{"compound": "Hf3TiGe7TcF32", "space_group": "Cm", "method": "r2SCAN+rVV10", "remark": "the magnetic order is undecided", "maximum local magnetic moment [μB]": 3.56}
{"compound": "triclinic CoTa2F12·2H2O", "space_group": "P-1, triclinic", "method": "r2SCAN+rVV10", "remark": "the magnetic order is undecided", "maximum local magnetic moment [μB]": 2.59, "magnetization [T]": 0.14, "energy gain of the FM state over the most stable alternative spin configuration [meV per magnetic atom]": 0.0}
{"compound": "rhombohedral V5Mn4Fe2", "space_group": "R-3m, rhombohedral", "method": "r2SCAN meta-GGA", "maximum local magnetic moment [μB]": 2.72, "magnetization [T]": 0.35, "magnitude of the spin polarisation P at the Fermi energy [%]": 27}
{"compound": "Al12Mo12O35N", "space_group": "Cm", "method": "r2SCAN+U", "remark": "the magnetic order is undecided", "maximum local magnetic moment [μB]": 1.74, "magnetization [T]": 0.02}
{"compound": "monoclinic GdBi11Ge12Te36", "space_group": "C2, monoclinic", "method": "r2SCAN+rVV10", "remark": "the magnetic order is undecided", "maximum local magnetic moment [μB]": 7.05, "magnetization [T]": 0.04, "energy gain of the FM state over the most stable alternative spin configuration [meV per magnetic atom]": 0.0}
{"compound": "rhombohedral LaFe8Sc15S32", "space_group": "R-3m, rhombohedral", "method": "r2SCAN meta-GGA", "remark": "the magnetic order is undecided", "maximum local magnetic moment [μB]": 3.35, "magnetization [T]": 0.00, "energy gain of the FM state over the most stable alternative spin configuration [meV per magnetic atom]": -15}
{"compound": "monoclinic Cu13O7", "space_group": "P2/c, monoclinic", "method": "r2SCAN+U+rVV10", "remark": "the magnetic order is undecided", "maximum local magnetic moment [μB]": 0.64, "magnetization [T]": 0.05, "magnitude of the spin polarisation P at the Fermi energy [%]": 100, "energy gain of the FM state over the most stable alternative spin configuration [meV per magnetic atom]": 0.0}
{"compound": "monoclinic ScHf2Ge4VSe12", "space_group": "Pm, monoclinic", "method": "r2SCAN+rVV10", "remark": "the magnetic order is undecided", "maximum local magnetic moment [μB]": 1.19, "magnetization [T]": 0.00, "magnitude of the spin polarisation P at the Fermi energy [%]": 0.00, "energy gain of the FM state over the most stable alternative spin configuration [meV per magnetic atom]": -4}